DFT results

an isolated pair of neutral Y and Lu atoms, lowest electronic state found, head-on collision, by centre-of-mass energy
functional: scalar-relativistic PBE0
remark: not checked against measurements
closest-approach distance at 1000 eV: 0.690 Å
closest-approach distance at 3000 eV: 0.511 Å

second transition state in the aqueous cleavage of the Si-O bond of SiH3-OSiH3 (a cluster model of hydrogen silsesquioxane) by OH⁻, 3 further explicit waters, etchant at 1 mol/L, associative path; at this point: Si-O breaks
functional: B3LYP-D4/C-PCM
r(Si–O_leaving): 2.209 Å
magnitude of the imaginary wavenumber: 113 1/cm

Ga-doped wurtzite Al₀.₆₇Sc₀.₃₃N with Ga on 8.33% of cation sites, zero stress, one Al₂₈Sc₁₆Ga₄N₄₈ special quasirandom structure (SQS), single-domain
functional: DFT-LDA
remark: the same calculation in r2SCAN+rVV10 missed its lab check
piezoelectric tensor component d33: 30.0 pm/V
piezoelectric tensor component d31: -10.7 pm/V
piezoelectric tensor component d15: -2.7 pm/V
film piezoelectric modulus d33,f under substrate clamping, along c: 14.38 pm/V

polar orthorhombic (Pca21) Hf0.5Zr0.5O2 with Sr on 3.12% of the cation sites and compensating vacancies on 1.56% of the O sites, (001) film at -1% biaxial strain, one quasi-random Zr16Hf15SrO63 cell
functional: r2SCAN+rVV10
mean Sr charge state from Bader partitioning, positive for electron loss: 1.59 e
mean Hf charge state from Bader partitioning, positive for electron loss: 2.72 e
mean Zr charge state from Bader partitioning, positive for electron loss: 2.68 e
mean O charge state from Bader partitioning, positive for electron loss: -1.36 e

amorphous HfO₂ with a surface OH density of 6.7 nm⁻², C atom (bonded to 3 H and C) of intact adsorbed MeCHO, surface concentration Γ = 0.84 nm⁻²
functional: r2SCAN ΔSCF on r2SCAN+rVV10 geometries
remark: not checked against measurements; one small patch, and a learned potential made the glass; a bond of the surface opens
core-level C 1s binding-energy shift (relative to C bonded to 3 H and C in gaseous MeCHO): -1.90 eV
initial-state part of the C 1s shift (relative to C bonded to 3 H and C in gaseous MeCHO): -0.67 eV
final-state (screening) part of the C 1s shift (relative to C bonded to 3 H and C in gaseous MeCHO): -1.23 eV

cubic Mo in Im3̄m, step along the [01̄1] direction, of the type produced by an offcut toward (100), on the (211)-oriented surface, non-reconstructed (833) vicinal slab, 1 ML step height, 9.9 Å terrace width
functional: DFT (PBEsol)
remark: the same calculation in r2SCAN+rVV10 missed its lab check; depends on the convention for the terraces' area, here their perpendicular projection
step energy per repeat unit along the edge: 465 meV
E_step per unit length: 105.1 meV/Å

gas-phase reaction Al(C2H5)2(MeCp) → Al(C2H5)(MeCp) + C2H5
functional: a collision-limit estimate on r2SCAN-D4//PBE0-D3(BJ) with Lindemann falloff
remark: not checked against measurements
log10 of the upper-bound rate coefficient in s⁻¹ (300 °C, 100 Pa N₂ buffer gas): -4.1

amorphous In-Zn oxide (In:Zn = 1:1), In atom (bonded to 5 O; 2.51 Å from the defect) at interstitial H (charge +1; as a hydroxyl; nearest metals In at 2.5 Å, In at 2.6 Å, In at 2.9 Å, In at 3.2 Å and Zn at 3.2 Å)
functional: HSE06 on r2SCAN geometries
remark: such values missed their lab check, which had only other elements; a learned potential made the glass; includes a lasting rearrangement of the glass
C_Q(¹¹⁵In): 247 MHz

α-Al2O3 in R-3c, Mg on Al's site, in its lowest form at each charge
functional: HSEsol
remark: not checked against measurements
lowest of the three principal elastic dipole components, charge -1, Fermi level pinned to the VBM (positive = lattice dilation): 1.1 eV
intermediate principal value of the elastic dipole tensor (positive = expansive) for charge state -1, Fermi level at the VBM: 10.7 eV
elastic dipole tensor, max. principal value (q = -1, E_F at VBM, > 0 for expansion): 10.7 eV

interstitial B at the coincidence interface of C54 TiSi2(001) with Si-terminated 3C-SiC(111), solute coverage of one atom per 0.59 nm², surface unit cells matched 3:7, relative rotation 10.7°, 1.6% and 1% strain on SiC, a < b < c setting
functional: RPBE
remark: not checked against measurements; an idealized interface, with no sites tried inside the SiC
ground-state-site segregation energy from an interstitial site in bulk TiSi₂ (negative if energetically favourable): -0.33 eV

a 2-atom Sn cluster on bare Si(100), with buckled dimers (p(2×2)), lowest form found, unreacted with the surface
functional: HSE06+D3(BJ)//r2SCAN+rVV10
remark: the same calculation in r2SCAN+rVV10 missed its lab check; the program warned about an electronic state
mean adsorption energy per atom relative to free atoms (positive = exothermic): 3.73 eV

gas-phase EI fragmentation BiOCl + e⁻ → [BiCl]⁺ + O + 2e⁻
functional: ωB97M-V//ωB97X-D3(BJ)
remark: not checked against measurements
reaction threshold energy from thermochemistry at 0 K: 11.43 eV